Calculated properties

We ran DD-r2SCAN on molybdenum at an interstitial site in monoclinic hafnium(IV) oxide [P21/c] (N↑ − N↓ equivalent to 2 μB at q = +2 and 1 μB at q = +1, higher-lying local minimum at q = +1) (remark: such values missed their lab check) and found that its emission linewidth at 0 K for electron capture by the +2 charge state is 0.49 eV.